HfO2 in the tetragonal P42/nmc structure with Ga replacing 18.8% of the cations, charge-balanced by vacancies on 4.69% of the O sites, fully relaxed, single Hf26Ga6O61 SQS by r2SCAN+rVV10 (remark: this method missed its lab check; the tetragonal cell is distorted, and is tetragonal only on average) -> energy relative to the polar Pca21 phase -45.1 meV per formula unit
ZrO2 in the tetragonal P42/nmc structure with Mg replacing 6.25% of the cations, charge-balanced by vacancies on 3.12% of the O sites, fully relaxed, single Zr30Mg2O62 SQS by r2SCAN+rVV10 (remark: this method missed its lab check) -> energy relative to the polar Pca21 phase -15.0 meV per formula unit
monoclinic (P21/c) Hf0.5Zr0.5O2 with Gd on 3.12% of the cation sites, Sc on 3.12% of the cation sites and compensating vacancies on 1.56% of the O sites, stress-free, one quasi-random Hf15Zr15GdScO63 cell by r2SCAN+rVV10 (remark: not checked against measurements) -> energy relative to the polar Pca21 phase -32.2 meV per formula unit
antipolar Pbca-Hf0.5Zr0.5O2 with 6.25% of the host cations replaced by ytterbium and 1.56% of the oxygen sites left vacant to compensate, fully relaxed, single Hf15Zr15Yb2O63 SQS by HSE06 on r2SCAN+rVV10 geometries (remark: not checked against measurements) -> energy relative to the polar Pca21 phase -7.2 meV per formula unit
antipolar o-HfO2 (Pbca) doped with 12.5 cat.% La and with F on 6.25% of the anion sites, fully relaxed, single Hf28La4O60F4 SQS by GGA-PBEsol (remark: not checked against measurements) -> energy relative to the polar Pca21 phase -6.4 meV per formula unit
antipolar orthorhombic (Pbca) HfO2 with Lu on 12.5% of the cation sites and Ta on 12.5% of the cation sites, stress-free, one quasi-random Hf24Lu4Ta4O64 cell by r2SCAN+rVV10 (remark: not checked against measurements) -> energy relative to the polar Pca21 phase -18.4 meV per formula unit
tetragonal (P42/nmc) Hf0.5Zr0.5O2 with Gd on 3.12% of the cation sites, Ga on 3.12% of the cation sites and compensating vacancies on 1.56% of the O sites, stress-free, one quasi-random Hf15Zr15GdGaO63 cell by GGA-PBEsol (remark: the same calculation in r2SCAN+rVV10 missed its lab check) -> energy relative to the polar Pca21 phase 12.8 meV per formula unit
(La, Ta) co-doped monoclinic HfO2 (P21/c) with 12.5% La and 12.5% Ta on the cation sites, fully relaxed, single Hf24La4Ta4O64 SQS by HSE06 on r2SCAN+rVV10 geometries (remark: not checked against measurements; the polar phase is strongly distorted) -> energy relative to the polar Pca21 phase -8.3 meV per formula unit